How well do first-principles methods describe NdCo12B6 (R-3m)?

### Lattice constant c
| source | value | notes |
|---|---|---|
| DFT-PBE | 7.431 Å | calculated |
| measured | 7.475 Å | SrNi12B6 type, 298 K |
| measured | 7.471 Å | SrNi12B6 type, 298 K |
| measured | 7.476 Å | SrNi12B6 type, 298 K |

### Lattice constant a
| source | value | notes |
|---|---|---|
| DFT-PBE | 9.419 Å | calculated |
| measured | 9.489 Å | SrNi12B6 type, 298 K |
| measured | 9.502 Å | SrNi12B6 type, 298 K |